* V2S5 (I4/mmm): PBE formation energy -0.4 eV per atom